Calculated properties

formula; space group; case; method; outward displacement from the bulk position normal to the vicinal surface [Å]; mean bond strain with respect to the bulk crystal [%]; mean energy of the filled d states (E_F set to zero) [eV]; local magnetic moment [μ_B]
Co; Fm-3m; kink in the {100}-microfaceted close-packed step (A step) on the (111) surface, Co atom with coordination number 7 (cutoff 2.94 Å) on the unreconstructed (9 7 13) vicinal surface, kink spacing 6.1 Å, terrace width 8.2 Å; PBEsol; -0.12; -2.1; -2.04; 1.82
Ni; Fm-3m; kink in the {100}-microfaceted close-packed step (A step) on the (111) surface, no reconstruction, (9 7 13) vicinal surface with 8.2 Å wide terraces and a kink-kink distance of 6.1 Å, average for 9-fold coordinated Ni atoms (neighbors within 2.94 Å); PBEsol; -0.03; -0.7; -1.84; 0.68